DFT results

bare tetragonal SrTiO3(001), SrO-ended, etch step HBr(g) → Br (on 2 Sr) + H (on 1 O) (HBr splitting its H-Br bond, starting over Sr and O), 1.21 nm² cell
functional: RPBE//r²SCAN+rVV10
remark: not checked against measurements
reaction energy relative to the separated reactants: -2.41 eV

rock salt GaN with Lu on 4.17% of the cation sites, stress-free, one quasi-random Ga46Lu2N48 cell
functional: r²SCAN+rVV10
volume per cation: 19.03 Å3

alpha-cristobalite SiO2 (101) surface, single silanol coverage 4.9 /nm², reaction O-SiH2(NHtBu)* + H2O + H2O → O-SiH2(OH)* + tBuNH2 + H2O (co-reactant's ligand exchange; following O-H* + SiH2(NHtBu)2 → O-SiH2(NHtBu)* + tBuNH2; the grafted Si is bonded to one O of the surface), A = 1.63 nm² per surface cell
functional: HSE06-D3(BJ)//r²SCAN+rVV10
remark: not checked against measurements
E_coads of both molecules before reaction, negative = bound: -1.20 eV
energy of the separated products relative to the separated reactants: -0.09 eV
E_rxn at the most stable site found (separated products vs. separated reactants): -0.27 eV
energy of the adsorbed products relative to the separated reactants, before desorption: -1.26 eV
E(both gaseous products desorbed) − E(both adsorbed): 1.17 eV

hydroxylated alpha-Al2O3 (0001) surface with 15.3 bridging OH groups per square nanometre, reaction O-H* + Al(OiPr)3 → O-Al(OiPr)2* + iPrOH (first ligand exchange), A = 1.37 nm² per surface cell
functional: r²SCAN+rVV10
Bader charge on the reacting Al atom in the transition state: 2.58 e